Compound, Symmetry, Theory, ε_2^inter(0.5 eV), ε_2^inter(0.75 eV), ε_2^inter(1 eV), ε_2^inter(1.25 eV), ε_2^inter(1.5 eV), ε_2^inter(2 eV)
CuW4Ta5, No. 123, r²SCAN, 91, 56, 42, 39, 22, 20